DFT results

r²SCAN ΔSCF on HSE06 geometries gives a Ga atom (bonded to 3 O at 1.81 to 1.91 Å and 1 Ga at 2.44 Å; 2.2 Å from the defect's centre; 6.6 Å into the amorphous InGa3Zn2O8 from the other interface) at an O vacancy with added 2 H (charge +2; 5.9 Å into the amorphous InGa3Zn2O8 from the interface) in a stack of amorphous HfO2 on amorphous InGa3Zn2O8 (remark: atoms' shifts narrowly missed their lab check; one small model of the interface; includes a wider rearrangement of the stack; atoms move off their sites; the passivant doesn't stay bonded at the defect) a Ga 2p XPS peak shift toward higher binding energy from the average position inside the amorphous InGa₃Zn₂O₈ before the defect is introduced of -0.24 eV.
LAK ΔSCF on r²SCAN geometries gives a Ga atom (with a share of the trapped electrons; neighbours O at 1.86, 1.90 and 1.94 Å; nearest metal Ga at 2.49 Å; 3.08 Å from the defect) at interstitial H (charge -1; as a hydroxyl; nearest metals Ga at 2.5 Å, Zn at 2.6 Å, Zn at 2.8 Å, Zn at 2.8 Å and Ga at 3.1 Å) in amorphous GaZnO_x (Ga/Zn = 1/1) (remark: not checked against measurements; a learned potential made the glass; metals trap two of the electrons; includes a lasting rearrangement of the glass; without the cell's charged background, about 0.2 eV higher per unit of positive charge) a Ga 2p chemical shift in binding energy, referenced to the average of all Ga sites in the defect-free film of -0.40 eV.
LAK ΔSCF on r²SCAN geometries gives a Ga atom (neighbours O at 1.79, 1.84 and 1.91 Å; H at 1.61 Å; nearest metal Ga at 2.82 Å; 1.61 Å from the defect) at an O vacancy holding one H (charge +1; as H on metal; the missing O was bonded to 1 In and 2 Ga; nearest metals Ga at 1.9 Å, In at 2.1 Å, Ga at 2.4 Å, Zn at 2.8 Å and In at 3.6 Å) in amorphous indium gallium zinc oxide with an atomic ratio of In:Ga:Zn = 1:2:1 (remark: not checked against measurements; a learned potential made the glass; without the cell's charged background, about 0.2 eV higher per unit of positive charge) a Ga 2p chemical shift in binding energy, referenced to the average of all Ga sites in the defect-free film of 0.38 eV.
HSE06 ΔSCF on r²SCAN geometries gives a Ga atom (with a share of the trapped electrons; neighbours O at 1.84, 1.91 and 2.28 Å; nearest metal Zn at 2.36 Å; 3.2 Å from the defect) at interstitial H (charge -1; as a hydroxyl; nearest metals Ga at 2.4 Å, Zn at 2.5 Å, Zn at 2.6 Å, Zn at 2.6 Å and Ga at 2.7 Å) in amorphous GaZnO_x (Ga/Zn = 2/1) (remark: not checked against measurements; a learned potential made the glass; metals trap two of the electrons; includes a lasting rearrangement of the glass; without the cell's charged background, about 0.2 eV higher per unit of positive charge) a Ga 2p chemical shift in binding energy, referenced to the average of all Ga sites in the defect-free film of -0.41 eV.
LAK ΔSCF on r²SCAN geometries predicts that a metal with a share of the trapped electrons at interstitial H (charge -1; with two electrons trapped on metals) in amorphous indium gallium zinc oxide with an atomic ratio of In:Ga:Zn = 2:1:2 (remark: not checked against measurements; a learned potential made the glass; without the cell's charged background, about 0.2 eV higher per unit of positive charge; some sites may ionize in a larger cell; most sites include a lasting rearrangement of the glass; most sites are probably less stable than at charge +1) has an average Ga 2p chemical shift at 4 gallium sites from the mean gallium binding energy in the defect-free film of -0.40 eV, a ΔEB(Ga 2p) relative to the Ga average in the defect-free film (minimum of 4 Ga sites) of -0.80 eV and a maximum ΔEB(Ga 2p) over 4 Ga-occupied sites, referenced to the mean for Ga in the defect-free film of -0.18 eV.
r²SCAN ΔSCF gives a Ga atom (neighbours O at 1.83, 1.85, 1.87 and 1.91 Å; nearest metal Ga at 3.19 Å; 2.42 Å from the defect) at interstitial H (charge +1; as a hydroxyl; nearest metals Ga at 2.3 Å, Zn at 2.3 Å, Ga at 2.4 Å, Ga at 2.5 Å and In at 2.8 Å) in amorphous indium gallium zinc oxide with an atomic ratio of In:Ga:Zn = 1:4:1 (remark: not checked against measurements; a learned potential made the glass; without the cell's charged background, about 0.2 eV higher per unit of positive charge) a Ga 2p chemical shift in binding energy, referenced to the average of all Ga sites in the defect-free film of 0.53 eV.
PBEsol ΔSCF on r²SCAN geometries gives S_N-Ga_Al in wurtzite aluminium nitride (charge +1, atom: Ga with 3 N at 1.90 to 1.91 Å and 1 S at 2.23 Å, part of the defect) (remark: such values missed their lab check, which had only other elements) a Ga 2p core-level shift with respect to Ga_Al in the 0 charge state of 0.74 eV.
r²SCAN ΔSCF gives a Ga atom (with a share of the trapped electrons; neighbours O at 1.86, 1.94 and 2.00 Å; nearest metal Zn at 2.47 Å; 1.85 Å from the defect) at an O vacancy (charge 0; the missing O was bonded to 2 Ga and 1 Zn; nearest metals Zn at 1.5 Å, Ga at 1.8 Å, Ga at 2.1 Å, Zn at 3.1 Å and Zn at 3.3 Å) in amorphous indium gallium zinc oxide with an atomic ratio of In:Ga:Zn = 1:1:2 (remark: not checked against measurements; a learned potential made the glass; includes a lasting rearrangement of the glass) a Ga 2p chemical shift in binding energy, referenced to the average of all Ga sites in the defect-free film of -0.52 eV.
HSE06 ΔSCF on r²SCAN geometries gives As on N's site next to Cd on Ga's site in wurtzite GaN [P63mc] (charge +1, atom: Ga with 3 N at 1.91 to 1.95 Å and 1 As at 2.30 Å, 2.3 Å from the defect) (remark: such values missed their lab check, which had only other elements) a binding-energy shift of the Ga 2p photoemission peak from its position in the defect-free material of 0.54 eV.
PBEsol ΔSCF on r²SCAN geometries gives Ir_Ga in CuAu-type InGaAs₂ (In and Ga in alternate (001) planes (the real alloy is mostly random), charge +2, atom: Ga with 4 As at 2.46 to 2.56 Å, 4.2 Å from the defect) (remark: such values missed their lab check, which had only other elements; one k-point can split like atoms by about 0.3 eV; less sure, as charge may have moved towards the hole) a binding-energy shift of the Ga 2p photoemission peak from its position in the defect-free material of 0.26 eV.
LAK ΔSCF on r²SCAN geometries gives a Ga atom (neighbours O at 1.86, 1.92, 2.11 and 2.25 Å; H at 1.53 Å; nearest metal Ga at 2.85 Å; 1.53 Å from the defect) at an O vacancy holding two H (charge 0; as two H on metals; the missing O was bonded to 2 In and 1 Ga; nearest metals Ga at 1.9 Å, Ga at 2.7 Å, In at 2.9 Å, Ga at 3.2 Å and In at 3.3 Å) in amorphous InGaO_x (In/Ga = 1/2) (remark: not checked against measurements; a learned potential made the glass) a Ga 2p chemical shift in binding energy, referenced to the average of all Ga sites in the defect-free film of 0.06 eV.
HSE06 ΔSCF on r²SCAN geometries predicts that a Ga atom (neighbours O at 1.83, 1.87, 2.00 and 2.11 Å; H at 1.71 Å; nearest metal In at 2.87 Å; 1.71 Å from the defect) at an O vacancy holding one H (charge +1; as H on metal; the missing O was bonded to 3 In and 1 Ga; nearest metals Ga at 1.9 Å, In at 2.2 Å, In at 2.3 Å, In at 2.7 Å and Zn at 3.0 Å) in amorphous indium gallium zinc oxide with an atomic ratio of In:Ga:Zn = 3:1:2 (remark: not checked against measurements; a learned potential made the glass; without the cell's charged background, about 0.2 eV higher per unit of positive charge) has a Ga 2p chemical shift in binding energy, referenced to the average of all Ga sites in the defect-free film of -0.03 eV.